Compound & Case & Method & Remark & Activation energy of the defect's diffusivity (charge +1, 100 to 400 °C) [eV] & Log10 of the diffusivity's Arrhenius prefactor in cm²/s (charge +1, 100 to 400 °C) \\
\hline
interstitial H in amorphous InGaZnO$_4$ (cooling rate of 270 × 10¹² K/s) & 168-atom cell, configuration 6 & HISS + transition-state theory with r2SCAN prefactors & a learned potential made the glass; the activation energy is too high, to judge by measurements & 1.48 & -1.4 \\